DFT results

amorphous HfO2 with 6.7 OH groups/nm², surface Hf atom (bonded to 6 O, and to O of the adsorbate; 3.1 Å below the adsorbate-free surface's top heavy atom) beside the adsorbed product of the step O-H* + AlMe2(OiPr) → O-AlMe(OiPr)* + CH4, coverage 0.84 × 10¹⁴ cm⁻² | HSE06 ΔSCF on r²SCAN+rVV10 geometries (remark: its lab check passed, but had no case like this; one small patch, and a learned potential made the glass; its calibration, in a metal, may not carry over; the product may have lower forms; less sure for a transition metal in a compound) | Hf 4f7/2 core ionization energy (relative to the vacuum level of the surface with no adsorbate, calibrated using one experimental peak) 21.10 eV